We ran BSE on r2SCAN on trifluorosulfonium tetrafluoroborate (Pnma) (element: S) and found that its Bethe-Salpeter exciton binding energy E_b of the first S 1s absorption peak is 7.8 eV and its S K-edge linear dichroism is 2.02 Mb.